Formula & Symmetry & Case & Functional & Remark & Result \\
\hline
(11$\bar{2}$0)-oriented BeBaPH surface & P3m1, No. 156 & slab thickness = 6.0 Å & HSE06 & - & electron affinity 2.20 eV \\
Nb$_{5}$TaAs$_{2}$P$_{4}$ & Cm, No. 8 & neutral interstitial O, pure-element reservoirs, 36-atom supercell & HSE06 & doubtful: it includes the strain energy of another functional's geometry & formation energy E$_{f}$ -1.42 eV \\
BaGe2PdSi & Fmm2, #42 & - & r²SCAN & - & DOS within ~0.4 eV of E$_{F}$ 0.358 states/eV per atom \\
NaCd4P3 & R-3m & (11-20) surface, 4.3 Å film & r²SCAN & - & electron affinity 2.63 eV \\
Zr2Ir3In2 & R-3m & neutral Zr vacancy, 28-atom cell, from the pure elements & vdW-DF3-opt1 & doubtful: it includes the strain energy of another functional's geometry & formation energy E$_{f}$ 4.01 eV \\
Si4C3Ge & Pmc21 & (010) surface, 11.3 Å film & HSE06 & - & calculated minimum direct energy gap 1.351 eV \\
FeCrV & P4/nmm, No. 129 & - & PET-OMat-S (machine-learned potential) & without LO-TO splitting & highest-frequency Γ mode without LO–TO splitting 336 1/cm \\
Si$_{5}$C$_{7}$ & Pm, No. 6 & Sn dopant on a Si site (site 5 of 5), substitution level 1/20 & LDA & doubtful: it includes the strain energy of another functional's geometry & ΔE$_{sub}$ 3.30 eV \\
Ru$_{8}$Cr & I4/mmm, No. 139 & - & PBEsol & - & lattice parameter along the a axis 7.958 Å; c lattice constant 3.746 Å; calculated density 12.04 g/cm³; avg. NN distance r$_{NN}$ 2.632 Å; average bond length from Ru to its 12 closest atoms 2.653 Å \\
TiTa$_{4}$Hf$_{3}$Si$_{4}$ & Amm2, No. 38 & - & BEEF-vdW & - & ΔH$_{f}$ -0.64 eV per atom \\
NiPt$_{4}$RuGe$_{4}$ & Amm2, No. 38 & neutral interstitial C, supercell size: 30 atoms & r²SCAN & - & largest displacement magnitude among host-lattice atoms 0.354 Å \\
PbCd5S6 & Pm & neutral Cd vacancy (site 3 of 5), 24-atom cell & r²SCAN & - & average outward displacement of the defect's nearest neighbors -0.052 Å; largest displacement magnitude among host-lattice atoms 0.481 Å \\
In$_{2}$AgNi$_{2}$ & P$\bar{3}$m1, No. 164 & - & HSE06 & - & calculated band gap 0.00 eV \\
GeF2 & P212121 & Sn substituting for Ge, 6.25% Sn & rVV10 & - & calculated largest eigenvalue gap in the neighborhood of the Fermi level 4.002 eV; calculated energy gap between occupied and unoccupied states 4.002 eV \\
Al$_{2}$CuNi$_{3}$ & Cmmm, No. 65 & neutral Al vacancy defect, pure-element reservoirs, 36-atom supercell & PBEsol & - & formation energy E$_{f}$ 2.69 eV \\
TaW2Mo & Fm-3m & - & PET-OMAD-S (machine-learned potential) & without LO-TO splitting & highest-frequency Γ mode without LO–TO splitting 216 1/cm \\
silica (SiO$_{2}$) & - & (10$\bar{1}$1) thin film, ≈14 Å thick, O → Se substitution at the outermost O sites & HISS & - & calculated minimum direct energy gap 3.024 eV \\
CdCaCs$_{2}$I$_{6}$ & - & (10$\bar{1}$0) thin film, ≈7-Å-thick layer & PBEsol & - & calculated band gap 2.65 eV \\
InCaF$_{6}$ & Fm$\bar{3}$m, No. 225 & - & r²SCAN & - & lattice parameter along the a axis 8.624 Å; calculated density 2.784 g/cm³; avg. NN distance r$_{NN}$ 2.091 Å; shortest nearest-neighbor distance 2.070 Å \\
Ti2Mo3Si3 & C2/c & Ag substituting for Ti, 1 in 8 & r²SCAN & - & lattice parameter along the a axis 10.91 Å; unit-cell edge length b 9.682 Å; c lattice constant 4.948 Å; average distance from the dopant site to its 15 nearest neighbors 2.921 Å; ΔV/V (per-atom volumes) 0.345 % \\
CZTS (Cu$_{2}$ZnSnS$_{4}$) & I$\bar{4}$, No. 82 & P dopant on a S site, substitution level 1/16 & r²SCAN & - & ΔE$_{sub}$ 1.28 eV \\
Co$_{3}$MnB$_{2}$ & Fmm2, No. 42 & - & MACE-MPA-0 (machine-learned potential) & - & volume 8.7 Å³/atom \\
In3Al2GaAs3Sb3 & P31m & - & HSE06 & - & reciprocal of the direction-averaged inverse hole effective mass 0.143 m0; InGaAsSb–InAlAsSb mixing energy (P3m1 endmembers as reference) 0.801 meV atom⁻¹ \\
(110)-oriented Fe$_{5}$Ta$_{4}$Sc surface & P4/mmm, No. 123 & slab thickness = 8.6 Å & HISS & doubtful & workfunction 4.41 eV \\